LiPtGa2 (Fm-3m) (r2SCAN structure) was studied in r²SCAN + Boltzmann transport with a constant mean free path (remark: this method missed its lab check), where its low-field Hall coefficient R0 at T = 295 K equals 2.22 ×10⁻¹⁰ m³/C.
B32 LiGa (r²SCAN geometry) was studied in r²SCAN + Boltzmann transport with a constant relaxation time (remark: this method missed its lab check on Hall coefficients for a constant mean free path; may not be converged), where its low-field Hall coefficient R0 at T = 295 K equals 109 ×10⁻¹⁰ m³/C.